DFT results

ScHfIrAg (F-43m) was studied in MACE-MPA-0 (machine-learned potential), where its K0 equals 141 GPa.
Within DFT-r2SCAN, MgCaS2 (R-3m) is found to have a lowest Γ-point phonon frequency excluding acoustic modes (imaginary reported as negative) of 171.9 1/cm, an average lattice thermal conductivity at 300 K of 9.883 W/m-K, a κ_lat ⊥ c at 300 K of 9.280 W/m-K, a κL along the c axis at 300 K of 11.09 W/m-K and a directionally averaged lattice thermal conductivity at 300 K without isotope scattering of 10.31 W/m-K.